We ran PBEsol on Sc₂AuIn in #123 (P = 2 GPa) and found that its DOS within ~0.2 eV of EF is 0.786 states/eV per atom.